Calculated properties

yttrium scandium indium nitride YSc<sub>2</sub>InN<sub>4</sub> [R-3m]
functional: MACE-MPA-0 (machine-learned potential)
heat of formation: -1.30 eV atom⁻¹

rocksalt magnesium monoxide
functional: GGA-PBEsol
computed direct band gap: 4.647 eV
observed: band gap 7.7 eV (approximate)